Simulation summary

- hexagonal Ti3Ir2NiGa3 in P-62m: r²SCAN volume 15 Å³ per atom
- Sr3CuPtO6 in C2/c, Nb substituting for Pt, 1 in 4: GGA-PBEsol (remark: not the ground state) substitution energy -6.7 eV
- tetragonal FePt4Ni3(1 0 0) surface in I4/mmm, 9.5 Å thick: GGA-PBEsol density of states within about 0.2 eV of the Fermi level 1.236 states/eV per atom, spin polarisation near the Fermi level -40.28 %, largest spin moment on one atom 3.246 μB
- CdInPS in R3m, (11-20) surface, 8.3 Å film: HSE03 (remark: doubtful: it includes the strain energy of another functional's geometry) surface energy 0.5 J/m²
- TlCO2H, (001)-oriented film, approx. thickness 9 Å, Se instead of the outermost O: GGA-PBEsol ionization potential 5.6 eV
- CoPt5 in P-62m: MEAM (force field) volume 15 Å³ per atom
- MnCo5Ga4 in P4/mmm, (110) surface, 8.0 Å film: r²SCAN (remark: doubtful) net moment 0.7 μB per atom
- tetragonal Y2Ni3IrGe4 in P-4m2, neutral Ni vacancy (4-fold site), 30-atom supercell, referenced to the pure elements: SevenNet-0 (machine-learned potential) defect formation energy 1.0 eV